{"formula": "tetragonal Hf2PtSi2", "sg": "P4/mbm, No. 127", "case": "(100)-oriented surface, 9.5 Å film", "xc": "DFT (r2SCAN)", "density of states within about 0.2 eV of the Fermi level [states/eV per atom]": 0.391}